Formula  Symmetry  System  Method  Remark  Configuration coordinate displacement ΔQ for the +2/+1 transition [amu^½ Å]  ΔR_max between charge states +2 and +1 [Å]
4H-silicon carbide  P6_3mc, #186  vacancy on the carbon sublattice next to chlorine at the carbon position, both defect sites at hexagonal (h) C positions, net magnetization 1 μB in charge state +2 and 0 μB in charge state +1, with charge state +2 in a metastable structure  HSE06  -  1.40  0.22
InGaZnO4  P2/m  N on O's site next to a vacancy of O, with its cations ordered, on the O site with 2 Ga + 2 Zn neighbours at a mean 1.99 Å and the O site with 2 Ga + 2 Zn neighbours at a mean 1.99 Å, net spin 1 μB at charge +2 and 0 μB at charge +1, in a metastable form at charge +2  DD-r2SCAN  the pair isn't bound at some charges  2.81  0.15